{"formula": "Pb₈Zr₇SnO₂₄", "sg": "Pm3̄m", "xc": "r2SCANh", "enthalpy of formation [eV atom⁻¹]": -2.52}